DFT results

r²SCAN+rVV10 gives one triplet O2 molecule in amorphous Na2Si2O5 network (most favorable site in one cell, center to nearest glass atom 2.32 Å before insertion, shortest contact after insertion 2.45 Å for O–Na) (remark: not checked against measurements; a learned potential made the glass; the search can miss sites where the gas takes an electron or reacts) an incorporation energy E_inc (free-gas reference, negative means bound) of -0.02 eV and a ΔZPE of dissolution of 0.04 eV.
RPBE on r²SCAN geometries gives N-site Bi (Bi_N) in Ta4N3 [I4/mmm, #139] (vacancy-ordered rock-salt structure, lowest-energy inequivalent site) (remark: not checked against measurements) a solution energy of Bi relative to bulk Bi and N2 of 11.15 eV.
RPBE on r²SCAN geometries gives Nb-site Ni (Ni_Nb) in niobium trialuminide (NbAl3) [I4/mmm, #139] (remark: not checked against measurements) a solution energy of Ni relative to bulk Ni and bulk Nb of 1.26 eV.
optB86b-vdW on r²SCAN geometries gives Zr on Nb's site in NbSi2 [P6222] (remark: not checked against measurements) a solution energy of Zr relative to bulk Zr and bulk Nb of 0.02 eV.